Computed values

At the r2SCAN, Reuss's bound at 300 K level, YCoC (P4_2/mmc, #131) shows a r2SCAN-calculated K_Reuss at 300 K of 128.9 GPa.

At the ensemble Monte Carlo (on r2SCAN's valleys corrected by HSE06) level, InAlP2 (Pmn2_1, #31) (bands: hse06, direction: fastest, kelvin: 300, field: 100, length: 50) shows a maximum electron drift velocity of 1.02 10⁷ cm/s, a field required for 90% of maximum electron velocity of 75 kV/cm, a drop in electron drift velocity from its peak to its value at twice the peak field of 12 %, an electron drift velocity vd at E = 100 kV/cm of 1.00 10⁷ cm/s, an ensemble-averaged electron energy at a field strength of 100 kV/cm of 0.124 eV and an electron v_avg from x = 0 to 50 nm under an applied field of 100 kV/cm of 1.02 10⁷ cm/s.

At the r²SCAN level, Ac4IrCTeI (P3m1, #156) shows a ΔHf of -1.0 eV atom⁻¹.

At the HSE06 level, CsSn2As3 (P-4m2, #115) shows a mass density of 5.14 g/cc and an energy above the lowest-energy combination of other phases of 171 meV atom⁻¹.

According to HSE06, TiSn2O4 (P4_2/mbc, #135) has a ΔHf of -2.1 eV atom⁻¹.

According to HSE06, Cu3Hg2Ga3Sn4Te16 (P-4, #81) has a ΔHf of -0.3 eV atom⁻¹.

At the Boltzmann equation in r2SCAN level, vanadium monosulfide (P6_3/mmc, #194) shows a Wigner coherence term as a fraction of the total lattice thermal conductivity at 300 K (r2SCAN, Boltzmann transport) of 0.73 % and a mean relative phonon linewidth at 300 K (r2SCAN) of 0.8 %.

At the HSE06 with spin-orbit coupling where it matters, averaged at 300 K, over all directions level, FeGa3As4 (P-4m2, #115) (carriers: holes) (remark: without spin-orbit coupling) shows a HSE06 mean hole effective mass mh* of 1.61 m_e.